DFT (r2SCAN) gives Ba2Pd5Si4 [Cmce] a mean atomic volume of 20.1 A^3/atom.